Calculated properties

r2SCAN+rVV10 predicts that FeCuBr2I2 in P1, No. 1 ((010)-plane biaxial strain: -1%) (remark: doubtful) has a directionally averaged hole effective mass (harmonic mean) of 1.596 m₀.
PBEsol predicts that BaSrIn4O8 in P-31m (remark: doubtful) has a directionally averaged hole effective mass (harmonic mean) of 3.028 m₀.
LDA predicts that SrClI in C2/m, No. 12 (lattice parameters set to CaClI values) has a directionally averaged hole effective mass (harmonic mean) of 0.943 m₀.
r2SCAN+rVV10 predicts that ZnSn2O2Cl2 in C2/m, No. 12 has a directionally averaged hole effective mass (harmonic mean) of 0.840 m₀.
mTASK gives B2S2O9 in C2, No. 5 a directionally averaged hole effective mass (harmonic mean) of 2.924 m₀.
TASK predicts that SrB2PtO6 in R-3 has a directionally averaged hole effective mass (harmonic mean) of 2.296 m₀.
rVV10 gives C2HgN2Se2 in P21/c, No. 14 (-2% strain applied along the [010] axis) a directionally averaged hole effective mass (harmonic mean) of 1.194 m₀, an E_strained − E_unstrained of 0.349 meV/atom and a longitudinal stress in uniaxial tension (+) or compression (−) of -0.267 GPa.
BLYP+D3 gives C3H9ClSi in P21/m, No. 11 (P = 0.5 GPa) (remark: doubtful) a directionally averaged hole effective mass (harmonic mean) of 2.034 m₀.
PBEsol predicts that ordered Pb2SnSe0.5Te2.5 in P3m1, No. 156 (remark: doubtful: the gap is so narrow that the bands may be inverted) has a directionally averaged hole effective mass (harmonic mean) of 0.073 m₀.
rev-vdW-DF2 gives As2S2Te in R3m, No. 160 a directionally averaged hole effective mass (harmonic mean) of 0.359 m₀.
HLE16 gives ordered RbO2I0.25Cl0.75 in Imm2, No. 44 a directionally averaged hole effective mass (harmonic mean) of 2.973 m₀.
LDA (VWN) gives SbOBr in P4/nmm, No. 129 (+4.5% biaxial strain in (001), no Poisson relaxation) a directionally averaged hole effective mass (harmonic mean) of 0.934 m₀.
LDA gives Ag3GeF7 in R3m (on the lattice of Ag3TiF7) (remark: doubtful) a directionally averaged hole effective mass (harmonic mean) of 3.013 m₀.
r2SCAN predicts that LaLu2NbO7 in Cmcm has a directionally averaged hole effective mass (harmonic mean) of 1.776 m₀.
TASK predicts that Al2S3 in Imm2, No. 44 has a directionally averaged hole effective mass (harmonic mean) of 1.165 m₀.
LDA gives In3Hg2Li3Se8 in P-4, No. 81 a directionally averaged hole effective mass (harmonic mean) of 0.317 m₀.
rVV10 predicts that C6H16O4P2 in P-1, No. 2 (P = 4 GPa) (remark: doubtful) has a directionally averaged hole effective mass (harmonic mean) of 1.329 m₀.
PBEsol predicts that NaAg3HfTe4 in P-43m has a directionally averaged hole effective mass (harmonic mean) of 0.462 m₀.
rev-vdW-DF2 predicts that POBr3 in Aem2, No. 39 has a directionally averaged hole effective mass (harmonic mean) of 1.883 m₀.
rVV10 gives C14H12Cl6Si2 in P-1, No. 2 (remark: doubtful: the cell isn't fully relaxed) a directionally averaged hole effective mass (harmonic mean) of 5.388 m₀.
PBEsol predicts that TaCsAs2O8 in C2/m, No. 12 ((010)-plane biaxial strain: +0.5%) (remark: doubtful) has a directionally averaged hole effective mass (harmonic mean) of 3.817 m₀.
r2SCAN+rVV10 predicts that ZrSn3SSe7 in Cm, No. 8 (remark: doubtful: the gap is so narrow that the bands may be inverted) has a directionally averaged hole effective mass (harmonic mean) of 0.690 m₀.
r2SCAN predicts that C2I4O2Pt2 in C2/c, No. 15 (remark: doubtful) has a directionally averaged hole effective mass (harmonic mean) of 1.897 m₀.
HSE12s predicts that kesterite-type ZnCu2SiS4 (remark: doubtful) has a directionally averaged hole effective mass (harmonic mean) of 1.188 m₀.